DFT results

* tetragonal RhSn$_{2}$(101) (space group I4/mcm), d$_{slab}$ = 4.2 Å: GGA-PBEsol workfunction 4.6 eV
* monoclinic ordered Ta$_{3}$WSe$_{0.5}$S$_{0.5}$Te$_{7}$ (space group Pm): r2SCAN+rVV10 (remark: doubtful: the cells may differ in a second way, such as a distortion that only some of them made, so their differences needn't come from the stated change) electronic density of states near the Fermi level (within about 0.4 eV) 0.499 states/eV per atom, mixing energy relative to Ta$_{3}$WSeTe$_{7}$ and Ta$_{3}$WSTe$_{7}$ in the R3m structure -4.465 meV/atom
* MgAg3Ga3 (space group R-3m): GGA-PBEsol volume per atom 18 Å3/atom
* tetragonal AgBiF$_{4}$ (space group I4$_{1}$md): DFT-LDA (remark: doubtful) hole eff. mass (directional harmonic avg.) 3.576 mₑ
* monoclinic MoReS$_{3}$Se (space group Cm), sheet, 1L nanosheet: r2SCAN+D3(BJ) (remark: doubtful) workfunction 4.3 eV
* hexagonal Ca$_{6}$AuSb$_{2}$ (space group P-62m): GGA-PBEsol isotropic shear modulus μ (Hill approximation) 24.90 GPa, Young's modulus (Voigt–Reuss–Hill average) 61.80 GPa, c$_{11}$ 70.92 GPa, c$_{12}$ 24.83 GPa, c$_{13}$ 25.55 GPa, c$_{33}$ 64.44 GPa
* orthorhombic K$_{2}$TlCl$_{3}$ (space group Immm), neutral V$_{\mathrm{Cl}}$ defect (site 2 of 2), periodic cell with 30 atoms: GGA-PBEsol net spin magnetic moment per cell 1 μB, highest spin moment of any atom 0.130 μB
* rhombohedral PbSnSSe (space group R-3m): HISS (remark: doubtful) hole eff. mass (directional harmonic avg.) 0.087 mₑ
* ilmenite-type LN, Re$_{\mathrm{Nb}}$ defect, sublattice concentration 1/8: r²SCAN net spin magnetic moment per cell 2 μB
* In6GaTe6Se (space group Cm), neutral Ga-on-Te antisite (site 1 of 6), 42-atom cell: r²SCAN electronic density of states near the Fermi level (within about 0.4 eV) 0.333 states/eV per atom
* Na3LiS4 (space group C222): HSE (remark: doubtful: it includes the strain energy of another functional's geometry) mixing energy relative to LiS and NaS in the I4/mmm structure 17.67 meV/atom
* rock-salt HfN (space group Fm-3m): rSCAN electronic density of states near the Fermi level (within about 0.4 eV) 0.293 states/eV per atom
* rhombohedral MnPdS$_{2}$ (space group R-3m): GGA-PBEsol (remark: doubtful: it relaxed to a cell whose proportions differ from the given one's by over 8%) c$_{12}$ 44.93 GPa, c$_{13}$ 93.65 GPa, c$_{33}$ 422.4 GPa, c$_{44}$ 32.12 GPa, highest spin moment of any atom 1.940 μB, VRH Poisson's ratio 0.316
* orthorhombic La$_{2}$Pd$_{2}$Cu (space group Immm), neutral V$_{\mathrm{Cu}}$ defect, 40-atom supercell, elemental reference states: r2SCAN+SOC (remark: doubtful: it includes the strain energy of another functional's geometry) E$_{f}$ 0.9 eV
* tetragonal Hf$_{3}$Mn$_{2}$Pd(110) (space group P4/mmm), d$_{slab}$ = 6.7 Å: GGA-PBEsol electronic density of states near the Fermi level (within about 0.2 eV) 1.079 states/eV per atom, spin polarisation in the vicinity of the Fermi level -32.42 %, highest spin moment of any atom 1.995 μB
* HfWSi2C4 (space group P3m1): r²SCAN volume per atom 12 Å3/atom